{"formula": "amorphous ternary oxide containing indium and zinc in a mole ratio of 2 to 1", "case": "In atom (bonded to 6 O; 3.73 Å from the defect) at interstitial H (charge -1; as a hydroxyl; nearest metals Zn at 2.4 Å, In at 2.5 Å, Zn at 2.6 Å, In at 2.8 Å and In at 3.1 Å)", "xc": "r2SCAN meta-GGA", "remark": "such values missed their lab check, which had only other elements; a learned potential made the glass; metals trap two of the electrons, and in HSE06 such forms are almost never as stable as charge +1; includes a lasting rearrangement of the glass", "quadrupole coupling constant C_Q of ¹¹⁵In [MHz]": 106, "electric-field-gradient (EFG) asymmetry η": 0.81}